Calculated properties

GdYO2Se (P3m1) by r²SCAN -> total magnetic moment per atom 0.00 μ_B/atom
VCr2Ni9 (P4/mmm, no. 123) by r²SCAN -> total magnetic moment per atom 0.45 μ_B/atom